Computed values

transition-state theory on PBEsol with r2SCAN+rVV10's prefactor predicts that an isolated Cu adatom at an Zn-alloyed B-type step edge on Cu(111) (Zn in alternate edge sites) (remark: the same calculation in r2SCAN+rVV10 missed its lab check on barriers; the added element's arrangement is assumed; the prefactor is assumed, and may be tenfold off) has a Γex per path for step descent at 25 °C of 1e+10 s⁻¹, a Γex per path for step descent at 100 °C of 2.9e+10 s⁻¹ and a Γex per path for step descent at 250 °C of 9.8e+10 s⁻¹.
transition-state theory on r2SCAN+rVV10 with PBEsol's prefactor predicts that an isolated Rh adatom at an W-alloyed B-type step edge on Rh(111) (W in alternate edge sites) (remark: this method missed its lab check on barriers; the slab's magnetism may be an artefact; the added element's arrangement is assumed; the prefactor is assumed, and may be tenfold off) has a Γex per path for step descent at 25 °C of 5700 s⁻¹, a Γex per path for step descent at 100 °C of 310000 s⁻¹, a Γex per path for step descent at 250 °C of 3e+07 s⁻¹ and a Γex per path for step descent at 400 °C of 3.7e+08 s⁻¹.
transition-state theory on r2SCAN+rVV10 with RPBE's prefactor gives the Ir monomer at an A step (square microfacet) on Co(0001) (remark: this method missed its lab check on barriers; the prefactor is assumed, and may be tenfold off; only a scale, as the barrier is under 3 kT) a Γex per path for step descent at 250 °C of 1.4e+11 s⁻¹ and a Γex per path for step descent at 400 °C of 2.5e+11 s⁻¹.
transition-state theory on RPBE with r2SCAN+rVV10's prefactor gives Ir/Ir(111), single adatom at an A-type step with alternating Ir and In edge atoms (remark: the same calculation in r2SCAN+rVV10 missed its lab check on barriers; the adatom is metastable, as it's lower once it enters or rearranges the surface; the added element's arrangement is assumed; the prefactor is assumed, and may be tenfold off; only a scale, as the barrier is under 3 kT) a Γex per path for step descent at 400 °C of 2.4e+11 s⁻¹.
transition-state theory on RPBE with PBEsol's prefactor predicts that a stepped Ta(110) surface with a single Cu adatom at a close-packed step (remark: the same calculation in r2SCAN+rVV10 missed its lab check on barriers; the prefactor is assumed, and may be tenfold off) has a Γex per path for step descent at 25 °C of 6e-06 s⁻¹, a Γex per path for step descent at 100 °C of 0.018 s⁻¹, a Γex per path for step descent at 250 °C of 170 s⁻¹ and a Γex per path for step descent at 400 °C of 28000 s⁻¹.
transition-state theory on r2SCAN+rVV10 with RPBE's prefactor predicts that the Au monomer at an A step (square microfacet) on Ni(111) (remark: this method missed its lab check on barriers; the prefactor is assumed, and may be tenfold off) has a Γex per path for step descent at 25 °C of 500 s⁻¹, a Γex per path for step descent at 100 °C of 37000 s⁻¹, a Γex per path for step descent at 250 °C of 4.9e+06 s⁻¹ and a Γex per path for step descent at 400 °C of 7.5e+07 s⁻¹.
transition-state theory on r2SCAN+rVV10 predicts that a single Mo adatom at a close-packed Mo(110) step with Ag occupying half of the edge sites in alternation (remark: this method missed its lab check on barriers; the adatom is metastable, as it's lower once it enters or rearranges the surface; the slab's magnetism may be an artefact; the added element's arrangement is assumed; the prefactor is assumed, and may be tenfold off) has a Γex per path for step descent at 25 °C of 150000 s⁻¹, a Γex per path for step descent at 100 °C of 4e+06 s⁻¹, a Γex per path for step descent at 250 °C of 1.7e+08 s⁻¹ and a Γex per path for step descent at 400 °C of 1.4e+09 s⁻¹.
transition-state theory on PBEsol predicts that a single Ru adatom at an A step (with a square microfacet), with Sn in every third site of its edge, of Ru(0001) (remark: the same calculation in r2SCAN+rVV10 missed its lab check on barriers; the adatom is metastable, as it's lower once it enters or rearranges the surface; functionals disagree on its spin; the added element's arrangement is assumed; the prefactor is assumed, and may be tenfold off) has a Γex per path for step descent at 25 °C of 80000 s⁻¹, a Γex per path for step descent at 100 °C of 2.7e+06 s⁻¹, a Γex per path for step descent at 250 °C of 1.5e+08 s⁻¹ and a Γex per path for step descent at 400 °C of 1.4e+09 s⁻¹.